DFT results

According to DFT (r2SCAN), Li2AlC (R3m) has a formation energy of 0.0 eV per atom.
According to r2SCAN+rVV10, Zr5SnTe2 (I4/mcm) has a formation energy of -0.7 eV per atom.
According to DFT (r2SCAN), YNiBi (P63mc, No. 186) has a formation energy of -0.7 eV per atom.
According to HSE06+D3, oxygen difluoride (Aea2, No. 41) has a formation energy of 0.0 eV per atom.
At the vdW-DF3-opt2 level, zinc pertechnetate (P-3, No. 147) shows a formation energy of -1.5 eV per atom.
At the DFT (r2SCAN) level, KLi2Ba3Cu2Po2Te6 (Cmm2, No. 35) shows a formation energy of -1.1 eV per atom.
At the DFT (r2SCAN) level, Cr2ZrVO6 (R3) shows a formation energy of -2.7 eV per atom.
At the r2SCAN+rVV10 level, ScBr2Cl (Immm, No. 71) shows a formation energy of -2.1 eV per atom.
According to DFT (r2SCAN), MgTi4C4O (I4/mmm, No. 139) has a formation energy of -1.3 eV per atom.
At the DFT (r2SCAN) level, Pt2IrO6 (P42/mnm, No. 136) shows a formation energy of -0.7 eV per atom.
According to DFT (r2SCAN), Sc6C2O2N (C2/m, No. 12) has a formation energy of -2.0 eV per atom.
According to DFT (r2SCAN), ZnSb3O8 (Immm, No. 71) has a formation energy of -1.5 eV per atom.